hexagonal Ti6Si2S (space group P-62m); r²SCAN; Ti–S nearest-neighbor distance: 2.42 angstrom; Ti–Si nearest-neighbor distance: 2.56 angstrom
orthorhombic Ba4Au3Ga (space group Pmm2); r²SCAN; Au–Ga nearest-neighbor distance: 2.81 angstrom; Au–Au nearest-neighbor distance: 3.04 angstrom; Ba–Au nearest-neighbor distance: 3.33 angstrom; Ba–Ga nearest-neighbor distance: 3.35 angstrom
triclinic C12H9N3O2S (space group P-1); r2SCAN+rVV10; H–N nearest-neighbor distance: 1.07 angstrom; C–H nearest-neighbor distance: 1.08 angstrom; C–N nearest-neighbor distance: 1.29 angstrom; C–O nearest-neighbor distance: 1.36 angstrom; C–C nearest-neighbor distance: 1.37 angstrom; C–S nearest-neighbor distance: 1.65 angstrom
monoclinic Al(SH)Se (space group Cm); r2SCAN+rVV10; H–S nearest-neighbor distance: 1.35 angstrom; Al–S nearest-neighbor distance: 2.19 angstrom; Al–Se nearest-neighbor distance: 2.43 angstrom
tetragonal TlCrBr2F (space group P4/mmm); r2SCAN+U+rVV10; Cr–F nearest-neighbor distance: 1.96 angstrom; Cr–Br nearest-neighbor distance: 2.74 angstrom; Tl–Br nearest-neighbor distance: 3.36 angstrom
monoclinic La2PdPtSn4 (space group Pm); r²SCAN; Pd–Sn nearest-neighbor distance: 2.62 angstrom; Pt–Sn nearest-neighbor distance: 2.62 angstrom; La–Sn nearest-neighbor distance: 3.34 angstrom
orthorhombic BaAg10Zn2 (space group Fmmm); r²SCAN; Ag–Zn nearest-neighbor distance: 2.69 angstrom; Ag–Ag nearest-neighbor distance: 2.70 angstrom; Ba–Ag nearest-neighbor distance: 3.40 angstrom
NaRa4B3N6 (space group Im-3m); r²SCAN; B–N nearest-neighbor distance: 1.35 angstrom; Na–N nearest-neighbor distance: 2.71 angstrom; Ra–N nearest-neighbor distance: 2.95 angstrom